Computed values

Formula, Symmetry, Method, Result
CsAsCl4, P21, r²SCAN+rVV10 shifted to the HSE06 gap, n(589 nm) at 24° from c 1.79; refractive index n along [010] at λ = 589 nm 1.89; refractive index at 589 nm for light polarized at 34° to a 2.04
LiC5H3O2N4·2H2O, P1, r²SCAN+rVV10 shifted to the HSE06 gap, refractive index at 589 nm for light polarized at 44° to a 1.46; n(589 nm) at 22° from c 1.88; principal refractive index at 589 nm (36° from b) 1.94
Cl6CoCsTl, C2, r²SCAN+U+rVV10 shifted to the HSE06 gap, RI at 589 nm (along c) 1.79; a-axis refractive index at 589 nm 1.83; refractive index n along [010] at λ = 589 nm 1.84
LaCuTeS, R-3m, r²SCAN+rVV10 shifted to the HSE06 gap, RI at 589 nm (polarization ⊥ c) 3.35; RI at 589 nm (along c) 3.16
Ca3In2P4, C2/c, r²SCAN shifted to the HSE06 gap, refractive index at 589 nm for light polarized at 39° to a 3.29; refractive index n along [010] at λ = 589 nm 3.35; n(589 nm) at 38° from c 3.38
Na5LiCo2(CO3)2(PO4)2, P1, r²SCAN+U shifted to the HSE06 gap, principal refractive index at 589 nm approximately along b* 1.57; refractive index at 589 nm for light polarized at 5° to a 1.62; n(589 nm) at 4° from c 1.65
F7LuRh, P21, r²SCAN shifted to the HSE06 gap, refractive index n along [010] at λ = 589 nm 1.89; refractive index at 589 nm for light polarized at 4° to a 1.95; principal refractive index at 589 nm (axis nearly normal to the ab plane) 2.14
Ca2N4NpSc, P2/m, r²SCAN shifted to the HSE06 gap, n(589 nm) at 31° from c 2.61; refractive index n along [010] at λ = 589 nm 2.90; refractive index at 589 nm for light polarized at 13° to a 2.92
C20H24N2O6, P-1, r²SCAN+rVV10 shifted to the HSE06 gap, refractive index at 589 nm for light polarized at 26° to a 1.52; n(589 nm) at 60° from c 1.84; principal refractive index at 589 nm (37° from b) 2.15
Cl6CuMn, C2/m, r²SCAN+U+rVV10 shifted to the HSE06 gap, refractive index at 589 nm for light polarized at 15° to a 2.34; refractive index n along [010] at λ = 589 nm 2.37; n(589 nm) at 23° from c 2.83
Br5ClRb2Ta, I4mm, r²SCAN+rVV10 shifted to the HSE06 gap, RI at 589 nm (polarization ⊥ c) 1.98; RI at 589 nm (along c) 1.99
O12P4Rb2Sr, I-4, r²SCAN shifted to the HSE06 gap, RI at 589 nm (polarization ⊥ c) 1.55; RI at 589 nm (along c) 1.56
Ca2LaO6Ta, R-3, r²SCAN shifted to the HSE06 gap, RI at 589 nm (polarization ⊥ c) 2.01; RI at 589 nm (along c) 1.99
C7H7ClO2S, P21/c, r²SCAN+rVV10 shifted to the HSE06 gap, n(589 nm) at 9° from c 1.65; refractive index n along [010] at λ = 589 nm 1.80; refractive index at 589 nm nearly normal to the bc plane 1.91
C10H8Br2HgN2S2, C2/c, r²SCAN+rVV10 shifted to the HSE06 gap, n(589 nm) at 33° from c 1.86; refractive index n along [010] at λ = 589 nm 1.87; refractive index at 589 nm for light polarized at 31° to a 2.09
Ge2HN3, Cmc21, r²SCAN shifted to the HSE06 gap, a-axis refractive index at 589 nm 2.00; refractive index n along [010] at λ = 589 nm 2.03; RI at 589 nm (along c) 2.02